{"compound": "an O vacancy near the interface of amorphous Al2O3 on amorphous InGaZnO4", "system": "2.0 Å into the amorphous Al2O3 from interface 1", "method": "TASK", "remark": "one site in one model; shallow levels aren't counted; a lower structure may be missing", "lowest-formation-energy charge state with the Fermi level at the valence band edge of amorphous InGaZnO₄ [e]": 2, "thermodynamically stable charge state for E_F at the a-InGaZnO₄ CBM [e]": 0.00}
{"compound": "O vacancy near the amorphous SiO₂/amorphous InGaZnO₄ interface", "system": "interface 1, depth 2.2 Å into a-InGaZnO₄, CN(Ga) = 1, CN(In) = 1, CN(Zn) = 1", "method": "HSE06 hybrid DFT", "remark": "one site in one model; shallow levels aren't counted; a lower structure may be missing", "lowest-formation-energy charge state with the Fermi level at the valence band edge of amorphous InGaZnO₄ [e]": 2, "thermodynamically stable charge state for E_F at the a-InGaZnO₄ CBM [e]": 0.00}